DFT results

## the reaction SiCl2I2* → SiCl2I* + I* on Si-terminated C54-TiSi2(111)
harmonic transition-state theory on r2SCAN+rVV10//rev-vdW-DF2 results
remark: the same calculation in rev-vdW-DF2 missed its lab check on barriers
base-10 logarithm of the forward reaction rate constant in s⁻¹ at 200 °C: 9.5
base-10 logarithm of the forward reaction rate constant in s⁻¹ at 300 °C: 10.0
base-10 logarithm of the forward reaction rate constant in s⁻¹ at 400 °C: 10.4
log10 of the site-normalized backward rate constant in s⁻¹ at unit coverages, 300 °C: 0.1
reactive sticking coefficient at 300 °C (log10): -2.4

## silanol-terminated SiO2(101) in the α-cristobalite structure, αOH = 4.9 OH/nm² (single silanols only), reaction O-WCl4* + AlHMe2 → O-WHCl3* + AlMe2Cl (ligand swap with a co-reactant; following O-H* + WCl5 → O-WCl4* + HCl; the grafted W is bonded to one O and one OH of the surface), 1.63 nm² simulation cell
transition-state theory on RPBE//r2SCAN+rVV10 results
remark: not checked against measurements; the products lie above the transition state
log10 of the rate constant in s⁻¹ from the adsorbed state at 100 °C: 8.6
log10 of the rate constant in s⁻¹ from the adsorbed state at 200 °C: 9.4
log10 of the rate constant in s⁻¹ from the adsorbed state at 300 °C: 9.9
log10 of the rate constant in s⁻¹ from the adsorbed state at 400 °C: 10.2

## diamond cubic silicon (Fd-3m), Pt–F complex (Pt_Si–F_i), charge +1, Cs but nearly C3v symmetry, local vibrational mode: the only one found about its light atoms, mainly a stretch of Si-F
r2SCAN results
remark: further local modes may be missing
harmonic frequency shift on substituting ³⁰Si for ²⁸Si at a neighboring site 1.63 Å from the defect F atom: -10.4 1/cm

## hydroxylated (-111) surface of monoclinic HfO2 with 2.3 terminal and 2.3 bridging OH groups per nm², C atom (in C6H16HfN2; bonded to 3 H and N; C-N 1.47 Å) of the adsorbed product of the step O-H* + O-Hf(NEtMe)3* → (O)2Hf(NEtMe)2* + HNEtMe (earlier: Hf(NEtMe)4 binds at O-H and loses NEtMe as HNEtMe), adsorbate coverage of 0.76 per nm²
PBEsol ΔSCF on r2SCAN+rVV10 geometries results
remark: not checked against measurements; the product may have lower forms
C 1s core-level shift relative to C bonded to 3 H and one N in gas-phase Hf(NEtMe)4: -0.97 eV

## (2×2)-O_fcc/Ir(111) at θ_O = 0.25, C atom (bonded to O and Co, and to O of the surface) of intact adsorbed CoCp(CO)2, adsorbate coverage of 0.98 per nm²
r2SCAN ΔSCF on r2SCAN+rVV10 geometries results
remark: its lab check passed, but had no case like this; partly dissociated, with a bond stretched by over 18%; at best metastable, as a reacted form is lower; a bond of the surface opens
carbon 1s electron binding energy below the Fermi level after calibration against a single experimental peak: 286.20 eV

## zircon-type hafnium silicate, Al replacing Si (AlSi), total magnetization (μB): 2 for q = +1, 1 for q = 0
HISS results
remark: the same atoms are lower as another defect; from an extrapolated curve; such barriers missed their lab check, and real ones can be far lower
ΔEb for hole capture, q = 0 (classical, from potential energy curves along the configuration coordinate): 0.07 eV
Marcus hole-capture barrier, q = 0: 0.07 eV

## low-density a-InGaZnO4 model with ρ = 5.53 g·cm⁻³, H atom (of a hydroxyl; nearest O at 0.978 and 1.75 Å; its O has In at 2.12 Å (which has 6 O), In at 2.23 Å (5 O), In at 2.58 Å (5 O)) at interstitial H (charge -1; as a hydroxyl; nearest metals Ga at 2.4 Å, In at 2.6 Å, In at 2.7 Å, Ga at 2.7 Å and Ga at 2.9 Å)
r2SCAN results
remark: such values missed their lab check, which had only other elements; a learned potential made the glass; metals trap two of the electrons, and in HSE06 such forms are almost never as stable as charge +1
NQCC C_Q for ²H: 0.245 MHz
ηQ: 0.10

## coincidence interface of Al-terminated θ-CuAl2(001) with Ti(0001), 3:15 surface unit cells, twist angle 15°, in-plane strain in Ti of 0.1% and -3.6%
r2SCAN+rVV10 results
remark: the same calculation in r2SCAN missed its lab check; an idealized interface; the partner is strained, as a thick film wouldn't be; the partner has distorted; the interface was relaxed in a higher electronic state
work of adhesion, Wad: 3.64 J/m^2

## initially bare Cu(100), after adsorbing 15.8 O per nm², 1.01 nm² cell
r2SCAN+rVV10 results
remark: a rebuilt layer, which a real surface needn't reach; r2SCAN+rVV10's magnetism here may be an artefact
mean q_Bader(Cu) before modification, lifted surface Cu bonded to 2 added O atoms: -0.02 e
mean Bader charge after the modification, lifted surface Cu bonded to 2 O of the added atoms: 0.76 e
mean interatomic distance r(Cu–Cu) in the intact back bonds before the surface is modified, for a lifted surface Cu that goes on to bind 2 added O: 2.517 Å
final (post-modification) average length of the surviving Cu–Cu back bonds of a lifted surface Cu that has gained 2 O from the added atoms: 2.599 Å

## transformation of H2O plus SiH2Br(SiH3) into HBr plus SiH2(OH)(SiH3) under aqueous conditions, 1 M undissociated species in pure water, implicit solvent only
ωB97M-V/C-PCM//B3LYP-D4 results
remark: checked against only a few measurements
free energy of reaction ΔGr (T = 25 °C): 5.1 kJ mol⁻¹

## shorted BaTiO3 FeCAP (P4mm phase, (001) orientation) with SrO-terminated SrRuO3(001) on both sides, 17 cation planes thick, ending in TiO2, cubic perovskite SrRuO3 strained to fit the film, abrupt single-domain model, with Zr in place of all the outermost cations at its top interface, polarized toward the top interface, planes counted from the interface that the polarization points away from
r2SCAN+rVV10 results
remark: not checked against measurements
PDOS of cation plane 1 at the Fermi level: 0.041 per eV per cation
PDOS of cation plane 2 at the Fermi level: 0.0016 per eV per cation
PDOS of cation plane 3 at the Fermi level: 0.0012 per eV per cation
PDOS of cation plane 4 at the Fermi level: 3.4e-05 per eV per cation
PDOS of cation plane 5 at the Fermi level: 4.9e-05 per eV per cation
PDOS of cation plane 6 at the Fermi level: 1e-06 per eV per cation

## Ge_Zn defect near the interface between amorphous HfO2 and the amorphous InGaZn4O7 beneath it, distance from interface 1 into the amorphous InGaZn4O7: 2.3 Å
r2SCAN results
remark: one site in one model; shallow levels aren't counted
stable charge state across the a-InGaZn4O7 band gap: 2 e

## bare (0001) face of ruthenium, Hf(NO3)4 adsorbed on a full inhibitor layer of bis(dimethylamino)dimethylsilane (bound by SiMe2(NMe2)2 → SiC6H17N2* + ½ H2; 1.9 per nm²), 1.57 nm² periodic slab model
optB88-vdW//r2SCAN+rVV10 results
remark: not checked against measurements; the inhibitors move aside, over an unknown barrier
non-dissociative adsorption energy (negative if bound): -2.65 eV

## wurtzite-phase ZnO(0001) ALD starting surface with 5.6 bridging hydroxyls (OH) per nm², reaction O-H* + SiMe3(NMe2) → O-SiMe3* + HNMe2 (first ligand exchange), 1.08 nm² simulation cell
rev-vdW-DF2//r2SCAN+rVV10 results
remark: not checked against measurements; the polar slab has an unscreened field
ΔE_rxn from the separated reactants to the separated products: -0.87 eV
reaction energy ΔE, separated reactants → adsorbed products (before desorption): -1.29 eV
product desorption energy: 0.42 eV

## amorphous Al2O3 with 7.2 OH per nm², surface Al atom (bonded to 4 O, and to N of the adsorbate; 1.7 Å below the adsorbate-free surface's top heavy atom) beside intact adsorbed trimethyl(pyrrolidino)silane, coverage 0.90 per nm²
r2SCAN+rVV10 results
remark: one small patch, and a learned potential made the glass; the surface is metastable, as it has a lower form; a bond of the surface opens
shortest Al-O bond distance: 1.84 Å
d_max(Al–O): 1.97 Å
Al–N(ads) bond length: 2.11 Å

## CHFCl + I channel of gas-phase CHFClI dissociation
r2SCAN-D4//ωB97X-D3(BJ) results
remark: not checked against measurements
D_0: 1.93 eV